{"formula": "Cs2WClBr5", "sg": "I4mm", "case": "Rb substituting for Cs, 1 in 8", "xc": "r²SCAN", "density of states N(E) averaged over approximately EF ± 0.4 eV [states/eV per atom]": 0.851}
{"formula": "scandium copper sulfide Sc5CuS8", "sg": "#216", "case": "neutral Sc vacancy defect (Vac(Sc)) (6-fold site), 28-atom cell", "xc": "r²SCAN", "remark": "doubtful: the moment doesn't fit the electron count, so bands are partly filled on this k-mesh", "calculated widest band gap in the vicinity of the Fermi level [eV]": 1.116, "calculated E_LUMO − E_HOMO [eV]": 0.000}
{"formula": "rubidium silver chloride RbAg2Cl3", "sg": "#71", "xc": "r²SCAN+D3(BJ)", "formation enthalpy [eV per atom]": -1.2}
{"formula": "calcium platinum germanide CaPtGe", "sg": "#157", "case": "neutral Ca antisite on the Pt site (Ca(Pt)) (next to 6 Ca and 3 Ge), 27-atom cell", "xc": "optB88-vdW", "density of states N(E) averaged over approximately EF ± 0.4 eV [states/eV per atom]": 0.447}
{"formula": "BaTa2O6", "sg": "P-31m", "case": "(11-20) surface, 10.7 Å film", "xc": "GAM", "EA [eV]": 3.0}
{"formula": "Sc-Hf-Pt compound ScHf2Pt2", "sg": "#127", "xc": "SG4", "density of states N(E) averaged over approximately EF ± 0.4 eV [states/eV per atom]": 0.911}
{"formula": "Ba2SbAs3P2", "sg": "#1", "xc": "PET-OMAD-S (machine-learned potential)", "polycrystalline shear wave velocity [km s⁻¹]": 2.027, "Debye temperature from elastic constants [K]": 222.9}
{"formula": "W-Mo compound W4Mo3", "sg": "#160", "case": "neutral W vacancy defect (Vac(W)) (next to 5 Mo and 3 W), 28-atom cell, Mo-rich", "xc": "HSE06", "remark": "doubtful: it includes the strain energy of another functional's geometry", "ΔEf [eV]": 4.0}
{"formula": "RbNaSe", "sg": "P4/nmm", "case": "neutral O interstitial, 24-atom cell, from the pure elements", "xc": "PBEsol", "ΔEf [eV]": -1.0}
{"formula": "rubidium lithium bromide RbLiBr2", "sg": "#71", "case": "neutral Li vacancy defect (Vac(Li)), 40-atom cell", "xc": "r²SCAN", "total spin moment per cell [Bohr magnetons]": 1, "highest spin moment of any atom [Bohr magnetons]": 0.360}
{"formula": "Ni4Au3", "sg": "I4/mmm", "case": "(001) surface, 12.1 Å film", "xc": "PBEsol+DMFT", "calculated band gap [eV]": 0.0}
{"formula": "Mg-La-Al compound Mg4La5Al", "sg": "#123", "case": "(1 1 0) face, 8.2 Å film", "xc": "r²SCAN+SOC", "density of states N(E) averaged over approximately EF ± 0.2 eV [states/eV per atom]": 0.870}
{"formula": "scandium nickel silicide Sc2Ni2Si", "sg": "#71", "case": "(1 0 0) face, 7.8 Å film", "xc": "r²SCAN+rVV10", "specific surface energy [J/m²]": 2.1}
{"formula": "La-Ru-Pd compound La2RuPd", "sg": "#225", "case": "neutral Ru vacancy defect (Vac(Ru)), 32-atom cell", "xc": "HSE06", "density of states N(E) averaged over approximately EF ± 0.4 eV [states/eV per atom]": 0.466}
{"formula": "zirconium palladium silicide ZrPdSi", "sg": "#62", "case": "Nb-on-Zr substitution (Nb(Zr)), 1 in 8", "xc": "PBEsol", "substitutional energy [eV]": 1.0}
{"formula": "Ag-In-Sn compound Ag6InSn", "sg": "#187", "case": "neutral Sn self-interstitial (Sn(i)), 24-atom cell", "xc": "r²SCAN", "largest displacement of a host atom [Å]": 2.159}
{"formula": "Ta5Mo4Ni", "sg": "P4/mmm", "case": "(110) surface, 9.0 Å film", "xc": "r²SCAN", "WF [eV]": 4.7}
{"formula": "lanthanum palladium phosphide La2Pd5P2", "sg": "#123", "xc": "rev-vdW-DF2", "density of states N(E) averaged over approximately EF ± 0.4 eV [states/eV per atom]": 0.317}
{"formula": "Al5GaS6", "sg": "Cm", "xc": "r²SCAN", "me* [m₀]": 0.87}
{"formula": "Ga7P6As", "sg": "#146", "case": "neutral Ga vacancy defect (Vac(Ga)) (site 2 of 3), 28-atom cell", "xc": "r²SCAN", "mean radial shift ⟨Δr⟩ of the defect's first neighbours (negative if inward) [Å]": -0.152, "largest displacement of a host atom [Å]": 0.260}
{"formula": "V-Rh-Ga compound V2RhGa", "sg": "#139", "case": "(1 0 0) face, 8.2 Å film", "xc": "HSE06", "remark": "doubtful: it includes the strain energy of another functional's geometry", "specific surface energy [J/m²]": 2.4}
{"formula": "barium tin lead telluride Ba2SnPb3Te6", "sg": "#8", "xc": "r²SCAN", "average volume per atom [Å3/atom]": 37}
{"formula": "Ti-W-Cu-Al compound Ti2WCu4Al", "sg": "#11", "case": "(0 0 1) face, 11.3 Å film", "xc": "r²SCAN", "WF [eV]": 3.6}
{"formula": "Ir3Se2Te4", "sg": "#12", "case": "(1 0 0) face, 9.7 Å film", "xc": "PBEsol", "WF [eV]": 4.7}
{"formula": "CdZn3Te4", "sg": "Cm", "case": "(010) surface, 8.7 Å film", "xc": "HSE06", "calculated band gap [eV]": 2.5}
{"formula": "strontium gold antimonide SrAu4Sb", "sg": "#216", "case": "neutral Sb vacancy defect (Vac(Sb)), 24-atom cell, from the pure elements", "xc": "PBEsol", "ΔEf [eV]": 0.4}
{"formula": "niobium molybdenum silicide Nb4MoSi3", "sg": "#15", "xc": "PBEsol", "density of states N(E) averaged over approximately EF ± 0.4 eV [states/eV per atom]": 0.583}
{"formula": "Ta2NbWS8", "sg": "Pmm2", "case": "As substituting for S (site 4 of 4), 1 in 32", "xc": "LDA", "remark": "doubtful: it includes the strain energy of another functional's geometry", "substitutional energy [eV]": 2.4}
{"formula": "yttrium manganese silicide YMn2Si2", "sg": "#139", "case": "(1 0 0) face, 7.7 Å film", "xc": "PBEsol", "density of states N(E) averaged over approximately EF ± 0.2 eV [states/eV per atom]": 0.653, "spin polarization P close to the Fermi level [%]": -19.24, "highest spin moment of any atom [Bohr magnetons]": 2.638}
{"formula": "calcium iridium boride Ca2IrB", "sg": "#160", "case": "neutral Ir vacancy defect (Vac(Ir)), 28-atom cell", "xc": "WC", "density of states N(E) averaged over approximately EF ± 0.4 eV [states/eV per atom]": 0.618}
{"formula": "Pt-Ag compound PtAg3", "case": "(11-20)-oriented slab, about 8 Å thick ({110} on the underlying cubic axes)", "xc": "HSE06", "WF [eV]": 4.2}
{"formula": "rubidium lithium copper arsenide RbLiCuAs", "sg": "#11", "xc": "TASK", "me* [m₀]": 0.38}